Simulation summary

Calculations on inverse spinel magnesium orthostannate (Imma, orthorhombic) with a search for other structures (r2SCAN, from learned potentials' guesses) yield an energy difference E(lowest other structure found) − E(crystal) of -10 meV atom⁻¹.
Calculations on rhombohedral RuBe3AlB (R3m, rhombohedral) with HSE06 yield a minimum vertical separation between the two lowest conduction bands near the CBM (HSE06, up to 5 eV) of 2.77 eV.